Simulation summary

compound; system; functional; remark; log10 of the reaction rate per free site in s⁻¹ from the gas phase at 1 Torr and 25 °C; log10 of the reaction rate per free site in s⁻¹ from the gas phase at 1 Torr and 250 °C; log10 of the reaction rate per free site in s⁻¹ from the gas phase at 1 Torr and 600 °C; base-10 logarithm of the first-order rate constant in s⁻¹ for reaction of the adsorbed reactant at 25 °C; base-10 logarithm of the first-order rate constant in s⁻¹ for reaction of the adsorbed reactant at 250 °C
H-Si(111) surface with each top Si atom singly terminated; etch step (*Si)GeH2F + H2O(g) → *SiH + GeH2F(OH)(g) (H2O breaking the last Ge-Si back bond), periodic slab with a lateral area of 1.15 nm²; transition-state theory on rev-vdW-DF2//r²SCAN+rVV10; r2SCAN+rVV10 missed its lab check on barriers; -20.4; -10.7; -5.4; -14.8; -3.6